First-principles data

Within r2SCAN meta-GGA, a Zn atom (bonded to 4 O; 3.92 Å from the defect) at an O vacancy (charge 0; the missing O was bonded to 1 Ga and 3 Zn; nearest metals Zn at 1.4 Å, Zn at 1.8 Å, Zn at 1.9 Å, Ga at 3.0 Å and Zn at 3.4 Å) in amorphous oxide of Ga and Zn in the atomic ratio 1:5 (remark: not checked against measurements; a learned potential made the glass; includes a lasting rearrangement of the glass; with the core hole its sign may differ) is found to have a Zn 1s binding energy shift without final-state effects, relative to the Zn average in the defect-free film of -0.20 eV and an initial-state contribution to the Zn 1s binding energy shift, referenced to the same atom with no defect present of -0.16 eV.